Calculated properties

Zr5Ag (P4/mmm) was studied in DFT-r2SCAN, where its density of electronic states g(E) within roughly 0.4 eV on either side of the Fermi level equals 1.035 states/eV per atom.
The Sn_Bi defect in a sheet of NiBi₂F₈ (on 1 of 6 sublattice sites) was studied in DFT-HSE06 (remark: not the ground state; doubtful), where its ionization energy equals 7.12 eV.
The Sn_Fe defect in Rh2O3(II)-type Fe₂O₃ (on 1 of 16 sublattice sites) was studied in TASK, where its cell spin magnetic moment equals 74 Bohr magnetons and its max. atomic spin moment ms equals 4.260 Bohr magnetons.
Within DFT-r2SCAN, Si substituting for As in Rb2SrCaAs2 (P-4m2) (1 in 8) is found to have a cell spin magnetic moment of 1 Bohr magnetons.
The (100) surface of Pd₇ZnSb₂As₂ (No. 139) (8.0 Å thin film) was studied in DFT-r2SCAN, where its density of electronic states g(E) within roughly 0.2 eV on either side of the Fermi level equals 0.401 states/eV per atom.
Within DFT-PBEsol, a (101) thin film of Sr₂Ag (ca. 10 Å thick, outermost strontium exchanged for indium) is found to have an E_vac − EF of 3.21 eV.
Within TM, the Bᵢ⁰ defect in Ti₃NbRu₄ (No. 123) (32-site supercell) is found to have a density of electronic states g(E) within roughly 0.4 eV on either side of the Fermi level of 0.399 states/eV per atom.
ZrSnSiGeO₈ (No. 119) was studied in DFT-r2SCAN, where its ΔHf equals -2.58 eV atom⁻¹.
ZrRh₂Cu (No. 225) was studied in PBEsol+DMFT, where its highest long-lived on-site d-electron moment in the paramagnetic (PM) phase equals 0.070 Bohr magnetons and its largest instantaneous d-shell magnetic moment equals 1.178 Bohr magnetons.
Mg₄FeRh₅ (No. 123) was studied in PBEsol+DMFT, where its highest long-lived on-site d-electron moment in the paramagnetic (PM) phase equals 2.863 Bohr magnetons and its largest instantaneous d-shell magnetic moment equals 3.010 Bohr magnetons.
Within SCAN, Nb₈Mn₃Fe₅ (No. 221) (remark: doubtful: it includes the strain energy of another functional's geometry) is found to have a ΔE_mix vs. Pm3̄m NbMn and Pm3̄m NbFe of 13.28 meV/atom.
A (010) film of Y6C2NTe3 (about 11 Å thick ({11-20} on the underlying hexagonal axes), with Se for the outermost Te) was studied in DFT-PBEsol, where its E_vac − EF equals 3.07 eV.
Within DFT-r2SCAN, the (100) surface of Ta₃Mo (No. 129) (9.7 Å thin film) is found to have a density of electronic states g(E) within roughly 0.2 eV on either side of the Fermi level of 1.146 states/eV per atom.
Within DFT-PBEsol, ordered Sr₂Al₀.₅Ga₂.₅ (No. 38) is found to have an atomic volume of 27.4 Å3/atom.
Within AM05, the (010) surface of Cs4RhO4 (C2/m) (13.2 Å film) (remark: doubtful: the gap is so narrow that the bands may be crossed or inverted) is found to have a calculated VBM–CBM gap of 0.11 eV.
Within DFT-r2SCAN, IrIn (No. 12) is found to have an atomic volume of 18.2 Å3/atom.
Within PET-MAD-S 1.6 (machine-learned potential), V₅WRu₄ (No. 123) is found to have a ΔHf of -0.29 eV atom⁻¹.
The v_O⁰ defect in SrB₂PbO₆ (No. 148) (40-site supercell) was studied in DFT-HSE06, where its calculated HOMO-LUMO energy gap ΔEHL equals 2.469 eV.
A (0001) film of NiCu2Al2 (about 10 Å thick (on the ordered crystal's own axes), with In for the outermost Al) was studied in WC, where its density of electronic states g(E) within roughly 0.2 eV on either side of the Fermi level equals 0.608 states/eV per atom.
PbCd2STe2 (P3m1) was studied in MACE-MPA-0 (machine-learned potential), where its atomic volume equals 36.9 Å3/atom.
InNbO4 (P2/c) was studied in DFT-r2SCAN, where its Hill shear modulus equals 68.47 GPa, its isotropic Young's modulus in the Voigt–Reuss–Hill (VRH) scheme equals 182.6 GPa, its Poisson's ratio (Hill) equals 0.333, its vL (polycrystal) equals 6.641 km s⁻¹, its polycrystalline shear wave velocity equals 3.323 km s⁻¹ and its θD from the mean sound velocity equals 483.0 K.
Pd₄Cu₃Al₂ (No. 164) was studied in DFT-PBEsol (remark: without LO-TO splitting), where its maximum zone-center phonon frequency (no LO-TO splitting) equals 293 1/cm.
Within DFT-r2SCAN, ZrMnPt₂ (No. 139) is found to have a length of lattice vector a of 4.107 Å and a lattice constant c of 7.804 Å.
Within DFT (LDA), the (110) surface of Ti₂Ni (No. 63) (8.5 Å thin film) is found to have a density of electronic states g(E) within roughly 0.2 eV on either side of the Fermi level of 1.432 states/eV per atom.
Within DFT-PBEsol, the (010) surface of Mg₂Ir₃Zn₃ (No. 38) (17.8 Å thin film) is found to have a density of electronic states g(E) within roughly 0.2 eV on either side of the Fermi level of 0.562 states/eV per atom.
Within DFT-r2SCAN, the Cd_In defect in TlSe-type In₀.₅Ga₀.₅Te (on 1 of 8 sublattice sites) is found to have a length of lattice vector a of 8.470 Å, a lattice constant c of 6.798 Å, an average distance from the dopant site to its 10 nearest neighbors of 3.491 Å and a ΔV_atom/V_atom of -1.544 %.
Within LAK, CaSn₂Ge₂O₉ (No. 5) (remark: doubtful: it includes the strain energy of another functional's geometry) is found to have a ΔHf of -2.02 eV atom⁻¹.
Within DFT-HSE06, the v_Ga⁰ defect (5-fold site) in Sr₂Au₄Ga₃Al (No. 115) (relative to the pure elements, supercell of 30 atoms) (remark: doubtful: it includes the strain energy of another functional's geometry) is found to have a defect formation enthalpy ΔHf of 1.10 eV.
The (110) surface of Pt4Cu (I4/m) (8.6 Å film) was studied in DFT-r2SCAN, where its E_vac − EF equals 5.45 eV.
Au substituting for Pd in Pt5Pd3 (R-3m) (1 in 12) was studied in HISS, where its density of electronic states g(E) within roughly 0.4 eV on either side of the Fermi level equals 1.066 states/eV per atom.
Within DFT-PBEsol, the (100) surface of Sc₂ZrO (No. 65) (4.8 Å thin film) is found to have a density of electronic states g(E) within roughly 0.2 eV on either side of the Fermi level of 1.170 states/eV per atom.
Within DFT-HSE06, the (0001) surface of TiMo₂ (No. 164) (8.3 Å thin film) is found to have a calculated VBM–CBM gap of 0.00 eV.